DFT-LDA run on MnFeSn₄(100) slab (space group I422), film thickness 6.5 Å finished: vacuum work function = 4.4 eV
r2SCAN meta-GGA run on Ba8Sr6Ir (space group R-3), (0001) surface, 14.1 Å film finished: vacuum work function = 2.4 eV